Simulation summary

Q: What does diffusion Monte Carlo on cohesion (with LDA's fixed nodes) give for Cs₂NaAl₃F₁₂ in R-3m?
A: The DMC cohesive energy is 5.038 eV atom⁻¹.

Q: What does diffusion Monte Carlo on cohesion (with LDA's fixed nodes) give for LiPN2 in I-42d?
A: The DMC cohesive energy is 4.62 eV atom⁻¹.

Q: What does diffusion Monte Carlo on cohesion (with LDA's fixed nodes) give for LiBeN in P2₁/c?
A: The DMC cohesive energy is 4.28 eV atom⁻¹.

As measured, Be2C (Fm-3m) has a cohesive energy of 5.12 eV per atom (cubic, atomization energy from thermochemical data at 298 K).
Q: What does diffusion Monte Carlo on cohesion (with LDA's fixed nodes) give for Be2C in Fm-3m?
A: The DMC cohesive energy is 5.06 eV atom⁻¹.

Q: What does diffusion Monte Carlo on cohesion (with LDA's fixed nodes) give for beta-SrCN₂ in R-3m?
A: The DMC cohesive energy is 5.63 eV atom⁻¹.

Q: What does diffusion Monte Carlo on cohesion (with LDA's fixed nodes) give for baddeleyite-type ScOF?
A: The DMC cohesive energy is 6.54 eV atom⁻¹.

Task: estimate the diffusion Monte Carlo on cohesion (with LDA's fixed nodes) result for double perovskite Sr₂AlSbO₆.
Answer: DMC cohesive energy 5.48 eV atom⁻¹

Q: What does diffusion Monte Carlo on cohesion (with LDA's fixed nodes) give for Sr₂AsI in R-3m?
A: The DMC cohesive energy is 3.64 eV atom⁻¹.

Task: estimate the diffusion Monte Carlo on cohesion (with LDA's fixed nodes) result for Ba3CaO4 in Amm2.
Answer: DMC cohesive energy 5.06 eV atom⁻¹

Task: estimate the diffusion Monte Carlo on cohesion (with LDA's fixed nodes) result for Sr₃Al₂As₄ in C2/c.
Answer: DMC cohesive energy 3.788 eV atom⁻¹

Task: estimate the diffusion Monte Carlo on cohesion (with LDA's fixed nodes) result for BeAl₂SiN₄ in Pc.
Answer: DMC cohesive energy 5.84 eV atom⁻¹

Task: estimate the diffusion Monte Carlo on cohesion (with LDA's fixed nodes) result for Rb₂SiS₃ in C2/m.
Answer: DMC cohesive energy 3.86 eV atom⁻¹

Q: What does diffusion Monte Carlo on cohesion (with LDA's fixed nodes) give for Ba(SH)2 in P-3m1?
A: The DMC cohesive energy is 3.56 eV atom⁻¹.

Measurements on SrS (Fm-3m) find a cohesive energy of 910 kJ/mol (heats of formation).
Q: What does diffusion Monte Carlo on cohesion (with LDA's fixed nodes) give for rock-salt SrS in Fm-3m?
A: The DMC cohesive energy is 4.78 eV atom⁻¹.

Q: What does diffusion Monte Carlo on cohesion (with LDA's fixed nodes) give for ordered Sr₀.₈Ca₀.₂Cl₂ in Immm?
A: The DMC cohesive energy is 4.28 eV atom⁻¹.

Q: What does diffusion Monte Carlo on cohesion (with LDA's fixed nodes) give for CaBePH in P3m1?
A: The DMC cohesive energy is 3.58 eV atom⁻¹.

Task: estimate the diffusion Monte Carlo on cohesion (with LDA's fixed nodes) result for Rb₂Sb₄S₇ in P-1.
Answer: DMC cohesive energy 3.12 eV atom⁻¹

Q: What does diffusion Monte Carlo on cohesion (with LDA's fixed nodes) give for NaBaTeF in P4/nmm?
A: The DMC cohesive energy is 4.12 eV atom⁻¹.

Q: What does diffusion Monte Carlo on cohesion (with LDA's fixed nodes) give for Ba₂SiTe₄ in P2₁/m?
A: The DMC cohesive energy is 3.84 eV atom⁻¹.

Task: estimate the diffusion Monte Carlo on cohesion (with LDA's fixed nodes) result for YSb₃Se₆ in P2₁/m.
Answer: DMC cohesive energy 3.383 eV atom⁻¹

Task: estimate the diffusion Monte Carlo on cohesion (with LDA's fixed nodes) result for Rb2Ca(TeO3)2 in R-3m.
Answer: DMC cohesive energy 3.96 eV atom⁻¹

Task: estimate the diffusion Monte Carlo on cohesion (with LDA's fixed nodes) result for Ba₂TeCl₂ in P-3m1.
Answer: DMC cohesive energy 4.47 eV atom⁻¹

Q: What does diffusion Monte Carlo on cohesion (with LDA's fixed nodes) give for BaI₂·2H₂O in C2/c?
A: The DMC cohesive energy is 3.64 eV atom⁻¹.

Q: What does diffusion Monte Carlo on cohesion (with LDA's fixed nodes) give for KBa4B3N6 in Im-3m?
A: The DMC cohesive energy is 5.03 eV atom⁻¹.

Q: What does diffusion Monte Carlo on cohesion (with LDA's fixed nodes) give for ordered MgTe₀.₅Se₀.₅ in P-4m2?
A: The DMC cohesive energy is 3.30 eV atom⁻¹.

Task: estimate the diffusion Monte Carlo on cohesion (with LDA's fixed nodes) result for C₄H₁₂NBr in P4/nmm.
Answer: DMC cohesive energy 3.90 eV atom⁻¹

Task: estimate the diffusion Monte Carlo on cohesion (with LDA's fixed nodes) result for SrP in P-62m.
Answer: DMC cohesive energy 3.68 eV atom⁻¹

Q: What does diffusion Monte Carlo on cohesion (with LDA's fixed nodes) give for SiTeS in C2/m?
A: The DMC cohesive energy is 3.76 eV atom⁻¹.

Q: What does diffusion Monte Carlo on cohesion (with LDA's fixed nodes) give for K₃OCl in Pnma?
A: The DMC cohesive energy is 2.91 eV atom⁻¹.

Task: estimate the diffusion Monte Carlo on cohesion (with LDA's fixed nodes) result for YSb₃S₆ in P2₁/m.
Answer: DMC cohesive energy 3.802 eV atom⁻¹

As measured, Y2S3 (P21/m) has a cohesive energy of 5.91 eV per atom (heats of formation).
Task: estimate the diffusion Monte Carlo on cohesion (with LDA's fixed nodes) result for delta-Y2S3 in P21/m.
Answer: DMC cohesive energy 5.95 eV atom⁻¹

As measured, CaS (Fm-3m) has a cohesive energy of 222 kcal/mol, or 4.81 eV per atom.
Q: What does diffusion Monte Carlo on cohesion (with LDA's fixed nodes) give for B1 CaS?
A: The DMC cohesive energy is 4.86 eV atom⁻¹.